DFT results

tetragonal (P42/nmc) HfO2 co-doped with Gd on 6.25% and Ti on 3.12% of the cation sites, with compensating vacancies on 1.56% of the O sites (stress-free, one quasi-random Hf29Gd2TiO63 cell) was studied in DFT-PBEsol (remark: the same calculation in r2SCAN+rVV10 missed its lab check), where its ΔE vs. Pca2_1 equals 20.2 meV per formula unit. Within r2SCAN ΔSCF on r2SCAN+rVV10 geometries, an I atom (bonded to Hf, and to 3 Ru of the surface; one of 2 alike) of intact adsorbed HfI4 on bare Ru(0001) (coverage 0.99 per nm²) (remark: its lab check passed, but had no case like this; partly dissociated, with a bond stretched by over 18%) is found to have a binding energy of the I 3d5/2 photoemission line (zero at the Fermi level, calibrated using one measured line) of 620.31 eV. Within HSE06 ΔSCF on r2SCAN+rVV10 geometries, a C atom (bonded to 3 H and Al, and to Al of the surface; one of 2 alike) of intact adsorbed AlMe2Cl on Al2O3(0001) (α phase, clean surface) (coverage 0.73 per nm²) (remark: its lab check passed, but had no case like this) is found to have a C 1s BE (vs. E_vac of the adsorbate-free surface, one-point calibration to experiment) of 289.54 eV. Within B2GP-PLYP-D3(BJ)//ωB97X-D3(BJ), gaseous CH2=CHCN (name: acrylonitrile) (remark: not checked against measurements; more diffuse functions might bind the anion more; the ion is at best metastable) is found to have an anion vertical electron detachment energy (VEDE) of 0.01 eV. An In vacancy in monoclinic IGZO (space group P2/m) (Ga and Zn ordered in rows, charge -3, on the In site with 6 O at 2.15 to 2.21 Å) was studied in DFT-r2SCAN (remark: such values missed their lab check), where its O 1s binding-energy shift from the defect-free crystal in the initial-state approximation (average of 2 atoms 2.4 Å from the defect center) equals -1.94 eV, its O 1s binding-energy shift from the defect-free crystal in the initial-state approximation (average of 4 atoms 2.5 Å from the defect center) equals -1.71 eV and its O 1s binding-energy shift from the defect-free crystal in the initial-state approximation (average of 2 atoms 3.3 Å from the defect center) equals -0.78 eV. Within DFT-PBEsol, the band of the O-H stretch of weakly hydrogen-bonded OH bonded to Si (one mode per cell) on TMS-functionalized SiO2(101) (α-cristobalite, 2.4 OTMS and 2.4 OH per nm²) (1.6 nm² cell) (remark: not checked against measurements; one of several forms of this termination) is found to have an IR intensity per cell with the field normal to the surface of 17 km/mol. Within LC-ωPBE-D3(BJ)/SMD//B3LYP-D4, acidic Nb–N hydrolysis of NbO(OH)2-NHNbO(OH)2 (oxidized Nb nitride surface cluster) with H3O⁺(aq) (3 further explicit waters, etchant at 1 mol/L, hydrolysis) (remark: this method missed its lab check; includes the metal's uptake of water; the metal may hold too few waters; forms with a further bridge, which can be much lower, were left out) is found to have a free energy of the pre-reaction complex with respect to the isolated reactants at 25 °C of -66.2 kJ/mol and a G(product complex) − G(separated reactants) at 25 °C of -107.2 kJ/mol. the gas-phase ion-pair formation e⁻ + PtMe2(cod) → PtMe2⁻ + cod⁺ + e⁻ (cod: 1,5-cyclooctadiene) was studied in PBE0-D3(BJ)//ωB97X-D3(BJ) (remark: not checked against measurements), where its minimum energy thermochemically required for the reaction at 0 K equals 10.06 eV. Within optB88-vdW//r2SCAN+rVV10, the reaction Hf(NO3)4 → HfN4O12* (with its ring open) at a full inhibitor layer of aniline (bound by aniline → C6H6N* + ½ H2; 2.0 per nm²), less one molecule per cell, on clean W(110) (1.48 nm² cell) (remark: not checked against measurements; other bonds change too) is found to have a ΔEr for forming the adsorbed products from the non-interacting reactants of -18.13 eV. Mn_i migration in 3C-silicon carbide (space group F-43m) (path: the lowest for long-range travel, charge +2) was studied in DFT-PBEsol (remark: not checked against measurements), where its migration energy ΔEm equals 2.76 eV, its activation volume for migration (positive when the barrier increases with pressure) equals 3.4 Å³, its dE_m/dε for in-plane biaxial strain, (001) plane (ε > 0 in tension) equals -61 meV/%, its min. dE_m/dε over orientations (uniaxial stress ∥ [110], tensile ε > 0) equals -78 meV/% and its (∂Em/∂ε)_max over orientations, uniaxial stress along [110], tension positive equals 14 meV/%. Within ωB97M(2)//PBE0-D3(BJ), the gas-phase reaction NbBr5 + H2O → NbBr4(OH) + HBr (remark: not checked against measurements; the barrier from the reactants' complex may be much higher) is found to have a HTS − ΣH(separated reactants) at 298 K, one step of 21.9 kJ/mol. Within ωB97M-V//ωB97X-D3(BJ), the gas-phase dissociation IrCp(PH3) → IrCp + PH3 (remark: not checked against measurements) is found to have a bond dissociation energy at 0 K of 2.29 eV.